Calculated properties

According to DFT-LDA, PbHg2ZnTe4 (R3m) has a hole effective mass (harmonic mean over directions) of 0.214 m₀.
At the r2SCAN meta-GGA level, chalcopyrite-type CuPN₂ (-0.8% uniaxial deformation along [001]) shows a hole effective mass (harmonic mean over directions) of 2.087 m₀, a median optical transition energy E_med of 8.458 eV, an energy difference ΔE with respect to the unstrained lattice of 0.433 meV/atom and a stress along the uniaxial loading direction (positive for tension) of -1.713 GPa.
According to DFT (PBEsol), CdZn7Te8 (P3m1) has a hole effective mass (harmonic mean over directions) of 0.301 m₀.
At the WC level, lithium copper chloride (Li₃CuCl₄) (R3m) shows a hole effective mass (harmonic mean over directions) of 1.471 m₀, a GH of 6.87 GPa, a modulus of elasticity (Hill average) of 19.28 GPa, an elastic stiffness coefficient c11 of 47.33 GPa and an elastic stiffness coefficient c12 of 31.05 GPa.